Task: estimate the PBEsol0 result for ScAlN2 (space group P3m1).
Answer: calculated E_gap 5.26 eV

Task: estimate the RPBE result for CdZn3Te4 (space group Cm) (-2.25% (001) biaxial strain, out-of-plane dimension fixed).
Answer: calculated E_gap 0.99 eV

As measured, Se (P3221) has a band gap of 1.8 eV (grey (trigonal)).
Q: What does HSE06@PBE give for trigonal Se (space group P3_221)?
A: The calculated E_gap is 1.01 eV.

Task: estimate the HSEsol result for In4PAs2Sb (space group R3m).
Answer: calculated E_gap 0.00 eV

Q: What does optB86b-vdW give for Pt2Ge (space group P6_3/mmc) (at 1.5 GPa)?
A: The calculated E_gap is 0.00 eV.

Task: estimate the DFT-PBE result for an isolated sheet of Ge2SSe.
Answer: calculated E_gap 1.06 eV

Experimentally, ZnSe0.5Te0.5 (alloy, F-43m) has a band gap of 2.12 eV.
Task: estimate the PBE0 result for Zn2SeTe (space group P-4m2).
Answer: calculated E_gap 2.64 eV

Q: What does DFT-r2SCAN give for Al4ZrC4 (space group P-3m1) (at 12 GPa)?
A: The calculated E_gap is 0.00 eV.